DFT results

PBE predicts that Ni₂Mn₅O₁₂ [P1̄] has a ferromagnetic stabilization energy relative to the lowest competing magnetic order of -117 meV per magnetic atom.
r2SCAN predicts that Pb3Bi2Si3O12 [P63/m] has a cell volume per atom of 14.7 Å3/atom.